Calculated properties

Crystal & Case & Method & Remark & Result \\
\hline
α-cristobalite SiO$_2$(101) with 4.9 × 10¹⁴ NH$_2$ cm⁻² & etch step (*O)2Si(OH)2 + H2O(g) + H2O(g) → (*O)Si(OH)3 + *OH + H2O(g) (H2O breaking the Si-O back bond, with a second H2O as the proton's relay; once the site has reacted with 1 H2O), periodic slab with a lateral area of 1.63 nm² & HSE06-D3(BJ)//r²SCAN+rVV10 with a ωB97M-V cluster correction & not checked against measurements; the surface is metastable, as it has a lower form & simultaneous adsorption energy of both reactant molecules (below zero when bound) -1.04 eV; energy of the separated products relative to the separated reactants 0.13 eV; reaction energy from separated reactants to adsorbed products -0.56 eV \\
β-Si$_3$N$_4$(0001) terminated with 6.0 NH$_2$ and 6.0 NH groups per nm² & reaction N-AlCl2* + NH3 + NH3 → N-AlCl(NH2)* + NH3·HCl (co-reactant's ligand exchange; following N-H* + AlCl3 → N-AlCl2* + HCl; the grafted Al is bonded to one N and two NH2 of the surface), 1.50 nm² slab cell & ωB97M-V//r²SCAN+rVV10 & not checked against measurements & energy of co-adsorbing both molecules ahead of reaction (negative when bound) -0.71 eV \\